DFT results

transition-state theory on rev-vdW-DF2//r2SCAN+rVV10 (no better than guessing on published processes) gives the initial uptake of tetrakis(dimethylamido)zirconium with no inhibitor on clean Ru(0001) vs. amorphous SiO2 with 4.1 OH/nm² (precursor at 10 Pa) (remark: this method missed its lab check on sticking probabilities; first steps on ideal surfaces, not a film's selectivity; one patch of a glass that a learned potential made; the slab has a lower form; this approach missed its lab check on selectivity; uptake on Ru(0001) may be too high; uptake on SiO2 may be too high) a log10 of the uptake rate on Ru(0001) over that on SiO2 (150 °C) of 0.0, a log10 of the uptake rate on Ru(0001) over that on SiO2 (250 °C) of 0.0 and a log10 of the uptake rate on Ru(0001) over that on SiO2 (350 °C) of 0.0.